glassy SiO2 of low density, one He atom, at one cell's bottleneck, centred 3.31 Å from the nearest atom of the undisturbed glass, closest contact He to O 3.30 Å / PBE0-D3(BJ) on r2SCAN+rVV10 geometries (remark: not checked against measurements; the glass is a bond-switching model; the top is approximate, as no saddle converged) / activation energy for permeation, from the gas phase to the top of the easiest path through the glass -0.03 eV / diffusion barrier (highest point on the lowest-barrier path through the glass, relative to the lowest-energy site) 0.02 eV
organosilicate glass (SiCOH) in porous form (methyl:Si = 2:3, cell formula Si27C18O45H54), one HCl molecule, at one cell's bottleneck, centred 3.18 Å from the nearest atom of the undisturbed glass, closest contact H to H 2.12 Å / rev-vdW-DF2 on r2SCAN+rVV10 geometries (remark: not checked against measurements; the glass is a bond-switching model; the top is approximate, as no saddle converged) / activation energy for permeation, from the gas phase to the top of the easiest path through the glass -0.17 eV / diffusion barrier (highest point on the lowest-barrier path through the glass, relative to the lowest-energy site) 0.27 eV